Computed values

AlInP2 (space group Cm) by DFT (LDA) => average volume per atom 22.2 Å³ per atom